Calculated properties

1. CdIn (space group No. 88): r2SCAN meta-GGA spectral width of the hyperbolic region 0.00 eV, C* 0.0, lightness index L* 92, CIELAB red–green component 0.00, b* color value (+ yellow, − blue) 0.0, smallest principal value of ħω_p 5.13 eV
2. Pb4Bi2Te (space group No. 166): r2SCAN meta-GGA spectral width of the hyperbolic region 0.00 eV, C* 1, lightness index L* 93, CIELAB red–green component -1, b* color value (+ yellow, − blue) 0.0, fraction of incident solar radiation absorbed by a flat surface 22 %
3. TiTaN2 (space group No. 194): r²SCAN+rVV10 spectral width of the hyperbolic region 0.00 eV, C* 8, lightness index L* 79, CIELAB red–green component -5, b* color value (+ yellow, − blue) 6, smallest principal value of ħω_p 3.97 eV
4. Li5Sn2 (space group No. 166): r2SCAN meta-GGA spectral width of the hyperbolic region 0.00 eV, C* 6, lightness index L* 68, CIELAB red–green component -1, b* color value (+ yellow, − blue) -6, smallest principal value of ħω_p 3.88 eV
5. Ni2RhIr2 (space group No. 63): r2SCAN meta-GGA spectral width of the hyperbolic region 0.00 eV, C* 2, lightness index L* 87, CIELAB red–green component 1, b* color value (+ yellow, − blue) 1, smallest principal value of ħω_p 3.40 eV
6. AgAl (space group P-6m2): r2SCAN meta-GGA spectral width of the hyperbolic region 0.00 eV, C* 3, lightness index L* 88, CIELAB red–green component -1, b* color value (+ yellow, − blue) -3, smallest principal value of ħω_p 6.63 eV
7. Ta2S (space group No. 129): r2SCAN meta-GGA spectral width of the hyperbolic region 0.00 eV, C* 7, lightness index L* 77, CIELAB red–green component 3, b* color value (+ yellow, − blue) 6, smallest principal value of ħω_p 2.63 eV
8. TiMoRe2 (space group No. 160): r2SCAN meta-GGA spectral width of the hyperbolic region 0.00 eV, C* 2, lightness index L* 80, CIELAB red–green component 1, b* color value (+ yellow, − blue) 2, smallest principal value of ħω_p 3.20 eV
9. Ta2As (space group No. 58): r²SCAN+rVV10 spectral width of the hyperbolic region 0.00 eV, C* 4, lightness index L* 77, CIELAB red–green component 0.00, b* color value (+ yellow, − blue) 4, smallest principal value of ħω_p 2.32 eV
10. gamma'-MoC: r²SCAN+rVV10 spectral width of the hyperbolic region 0.00 eV, C* 2, lightness index L* 82, CIELAB red–green component -1, b* color value (+ yellow, − blue) 1, smallest principal value of ħω_p 5.01 eV
11. Te5Se (space group No. 139): r²SCAN+rVV10 spectral width of the hyperbolic region 0.00 eV, C* 0.0, lightness index L* 99, CIELAB red–green component 0.00, b* color value (+ yellow, − blue) 0.0, smallest principal value of ħω_p 8.48 eV
12. SrGa5Si (space group No. 123): r2SCAN meta-GGA spectral width of the hyperbolic region 0.73 eV, C* 2, lightness index L* 87, CIELAB red–green component 0.00, b* color value (+ yellow, − blue) -2, smallest principal value of ħω_p 1.83 eV